DFT results

Q: What does r²SCAN give for Ca2Si3Zn6 (P-62m)?
A: The first-neighbor distance r(Zn–Si) is 2.42 angstrom and the first-neighbor distance r(Ca–Si) is 3.14 angstrom.

Task: estimate the r²SCAN result for Ge2PtSm (Immm).
Answer: smallest germanium–germanium separation d_min 2.41 angstrom, first-neighbor distance r(Pt–Ge) 2.49 angstrom and first-neighbor distance r(Sm–Ge) 3.03 angstrom

Task: estimate the r2SCAN+rVV10 result for Ca(OH)I (C2/m).
Answer: first-neighbor distance r(O–H) 0.97 angstrom, first-neighbor distance r(Ca–O) 2.32 angstrom and first-neighbor distance r(H–I) 2.94 angstrom

Task: estimate the r²SCAN result for CrMo2W (P4mm).
Answer: first-neighbor distance r(W–Cr) 2.64 angstrom, first-neighbor distance r(Mo–Cr) 2.65 angstrom and smallest molybdenum–molybdenum separation d_min 2.70 angstrom

Q: What does r2SCAN+U give for Br6Fr2LiPu (Fm-3m)?
A: The first-neighbor distance r(Li–Br) is 2.77 angstrom, the first-neighbor distance r(Pu–Br) is 2.87 angstrom and the first-neighbor distance r(Fr–Br) is 3.99 angstrom.

Task: estimate the r²SCAN result for In3La8Ru (P6_3mc).
Answer: first-neighbor distance r(La–Ru) 2.78 angstrom, first-neighbor distance r(La–In) 3.26 angstrom and smallest lanthanum–lanthanum separation d_min 3.45 angstrom

Task: estimate the r2SCAN+U+rVV10 result for BrGeMnO2 (P2_1/m).
Answer: first-neighbor distance r(Ge–O) 1.82 angstrom, first-neighbor distance r(Mn–O) 2.12 angstrom and first-neighbor distance r(Mn–Br) 2.61 angstrom

Task: estimate the r²SCAN result for NSc3Zn (Cmmm).
Answer: first-neighbor distance r(Sc–N) 2.16 angstrom and first-neighbor distance r(Sc–Zn) 3.01 angstrom

Task: estimate the r²SCAN result for Co2GeLa6 (Immm).
Answer: first-neighbor distance r(La–Co) 2.45 angstrom, first-neighbor distance r(Co–Ge) 2.78 angstrom and first-neighbor distance r(La–Ge) 3.10 angstrom

Task: estimate the r²SCAN result for PdRh2Sn (Fm-3m).
Answer: first-neighbor distance r(Rh–Pd) 2.72 angstrom and first-neighbor distance r(Rh–Sn) 2.72 angstrom

Task: estimate the r²SCAN result for CeZnAsO (P4/nmm).
Answer: first-neighbor distance r(Ce–O) 2.36 angstrom and first-neighbor distance r(Zn–As) 2.55 angstrom

Q: What does r²SCAN give for ordered Mg1.5Zn3.5Pd (R-3m)?
A: The smallest zinc–zinc separation d_min is 2.53 angstrom, the first-neighbor distance r(Pd–Zn) is 2.59 angstrom, the first-neighbor distance r(Mg–Pd) is 2.95 angstrom and the first-neighbor distance r(Mg–Zn) is 2.99 angstrom.

Q: What does r²SCAN give for Ag2Au3Sr (P6/mmm)?
A: The first-neighbor distance r(Ag–Au) is 2.83 angstrom and the first-neighbor distance r(Sr–Ag) is 3.27 angstrom.

Task: estimate the r2SCAN+rVV10 result for LaBi5 (Cmmm).
Answer: smallest bismuth–bismuth separation d_min 3.36 angstrom and first-neighbor distance r(La–Bi) 3.39 angstrom

Task: estimate the r²SCAN result for Na3MnSb2Se6 (C2/m).
Answer: first-neighbor distance r(Mn–Se) 2.72 angstrom, first-neighbor distance r(Sb–Se) 2.83 angstrom and first-neighbor distance r(Na–Se) 2.99 angstrom

Task: estimate the r²SCAN result for Co4HfTa (F-43m).
Answer: smallest cobalt–cobalt separation d_min 2.41 angstrom, first-neighbor distance r(Hf–Co) 2.83 angstrom and first-neighbor distance r(Ta–Co) 2.83 angstrom

Q: What does r²SCAN give for Ag3Sb (Pmmn)?
A: The smallest silver–silver separation d_min is 2.93 angstrom and the first-neighbor distance r(Ag–Sb) is 2.98 angstrom.

Task: estimate the r²SCAN result for Cu5MnPt6 (P2/m).
Answer: first-neighbor distance r(Pt–Cu) 2.63 angstrom and first-neighbor distance r(Mn–Pt) 2.66 angstrom

Task: estimate the r²SCAN result for Cl12Mg7S (R-3).
Answer: first-neighbor distance r(Mg–Cl) 2.47 angstrom and first-neighbor distance r(Mg–S) 2.61 angstrom

Task: estimate the r²SCAN result for AgNiTe (F-43m).
Answer: first-neighbor distance r(Ag–Ni) 2.64 angstrom and first-neighbor distance r(Ni–Te) 2.64 angstrom

Task: estimate the r²SCAN result for Au3LaPd2 (Imm2).
Answer: smallest gold–gold separation d_min 2.71 angstrom, first-neighbor distance r(Pd–Au) 2.72 angstrom and first-neighbor distance r(La–Pd) 3.17 angstrom

Q: What does r2SCAN+rVV10 give for Ba3NaS6Sb (R-3c)?
A: The first-neighbor distance r(Sb–S) is 2.53 angstrom, the first-neighbor distance r(Na–S) is 2.90 angstrom and the first-neighbor distance r(Ba–S) is 3.18 angstrom.

Q: What does r²SCAN give for Cu2InNiS4 (I-42m)?
A: The first-neighbor distance r(Ni–S) is 2.22 angstrom, the first-neighbor distance r(Cu–S) is 2.28 angstrom and the first-neighbor distance r(In–S) is 2.49 angstrom.

Q: What does r²SCAN give for Y2UAs3 (I4/mmm)?
A: The first-neighbor distance r(Y–As) is 2.90 angstrom and the first-neighbor distance r(U–As) is 2.91 angstrom.